{"compound": "bare θ-TaN(0001), ending in Ta", "system": "surface Ta atom (bonded to H and 3 N, and to Si of the adsorbate; level with the adsorbate-free surface's top heavy atom) beside reacted SiMe3(NMe2) (split into C4H12NSi (on Ta), CH2 (on Ta) and H (on Ta)), coverage 1.12 per nm²", "method": "RPBE ΔSCF on r2SCAN+rVV10 geometries", "remark": "its lab check passed, but had no case like this; the surface is metastable, as it has a lower form; its calibration, in a metal, may not carry over; other products may be lower", "Ta 4f7/2 core-level binding energy relative to EF (calibrated against one experimental peak) [eV]": 22.55}
{"compound": "bare Ta(110)", "system": "surface Ta atom (bonded to 10 Ta, and to Cl of the adsorbate; 0.1 Å above the adsorbate-free surface's top heavy atom; one of 6 alike) beside reacted SiCl4 (split into ClSi (on Ta) and 3 × Cl (on Ta)), coverage 0.81 per nm²", "method": "PBEsol ΔSCF on r2SCAN+rVV10 geometries", "remark": "its lab check passed, but had no case like this; other products may be lower", "Ta 4f7/2 core-level binding energy relative to EF (calibrated against one experimental peak) [eV]": 22.00, "Ta 4f7/2 BE shift from the substrate signal [eV]": 0.44}